Calculated properties

- lead metastannate (No. 99): PET-OMAD-S (machine-learned potential) frequency of the lowest Γ-point optical mode (negative values denote imaginary frequencies) -63.55 cm⁻¹
- Fe3Y (No. 166): DFT-LDA calculated band gap Eg 0.0 eV